Calculated properties

Formula, System, Functional, Remark, Result
bare Cu(100), "surface Cu atom (bonded to 8 Cu, and to O of the adsorbate; 0.1 Å above the adsorbate-free surface's top heavy atom) beside intact adsorbed N2O, coverage 0.99 per nm²", r2SCAN ΔSCF on r2SCAN+rVV10 geometries, "at best metastable, as a reacted form is lower", "binding energy of the Cu 2p3/2 photoemission line (zero at the Fermi level, calibrated using one measured line) 932.30 eV; Cu 2p3/2 CLS relative to the substrate component -0.50 eV; initial-state contribution to the Cu 2p3/2 core-level shift relative to the substrate peak -0.51 eV; final-state contribution to the Cu 2p3/2 core-level shift relative to the substrate peak 0.01 eV"
bare Cu2O(111) surface, "surface Cu atom (bonded to O; 3.0 Å below the adsorbate-free surface's top heavy atom; one of 3 alike) beside reacted GaEt3 (split into C4H10Ga (on O) and C2H5CuO (with CuO from the slab, with no bond to the surface)), adsorption density 0.81 nm⁻²", PBEsol ΔSCF on r2SCAN+rVV10 geometries, "its lab check passed, but had no case like this; another termination may be more stable; the surface is metastable, as it has a lower form; includes a rearrangement of the slab; its calibration, in a metal, may not carry over; other products may be lower; less sure for a transition metal in a compound", "Cu 2p3/2 BE (vs. E_vac of the adsorbate-free surface, one-point calibration to experiment) 937.33 eV"